Simulation summary

ordered Ta0.75Nb0.25W0.25Mo0.75 [Cmm2, orthorhombic], +1% biaxial strain in the (001) plane by DFT-PBE => lattice constant a 3.267 Å, lattice constant b 4.679 Å, lattice constant c 17.84 Å, density 13.49 g/cm³, mean distance to the nearest neighbour 2.760 Å, shortest distance from Nb to its first shell of neighbours 2.761 Å
V3MnP3 [C2/m] by DFT-PBE => lattice constant a 13.10 Å, lattice constant b 3.198 Å, lattice constant c 8.700 Å, β of the conventional cell 99.40 °